At the r2SCAN level, a (110)-oriented surface of cubic TiV2Ir [F-43m] (4.3 Å film) shows an electron work function of 4.4 eV. At the PBEsol level, the (100) surface of Nb2Al3 [C2/m] (6.9 Å film) (remark: doubtful) shows an electron work function of 4.1 eV.